At the DFT (PBEsol) level, hexagonal Bi3Sr5 in No. 193 shows a DOS within ~0.4 eV of EF of 0.324 states/eV per atom.

At the DFT (r2SCAN) level, orthorhombic SnInNi2Cu4 in No. 74 shows a DOS within ~0.4 eV of EF of 0.420 states/eV per atom.

According to DFT (PBEsol), ZrTaNb4N6 in P3m1 has a DOS within ~0.4 eV of EF of 0.248 states/eV per atom.

At the r²SCAN+rVV10 level, Mn-site Fe in τ-manganese aluminum (1 out of 16) shows a DOS within ~0.4 eV of EF of 0.507 states/eV per atom, a spin polarization around the Fermi energy of -37.93 % and a largest local spin magnetic moment μ_spin of 2.929 μB.